DFT results

We ran DFT (r2SCAN) on trigonal BaO6PdRu (No. 149) and found that its ε2 at 0.5 eV excluding the intraband (Drude) term is 4.2, its ε2 at 0.75 eV excluding the intraband (Drude) term is 1.2, its ε2 at 1 eV excluding the intraband (Drude) term is 1.7, its ε2 at 1.25 eV excluding the intraband (Drude) term is 4.2, its ε2 at 1.5 eV excluding the intraband (Drude) term is 3.3 and its ε2 at 2 eV excluding the intraband (Drude) term is 7.4.